YCoSb2 (P4/nmm) by PBEsol → magnetic moment 0.20 μB per atom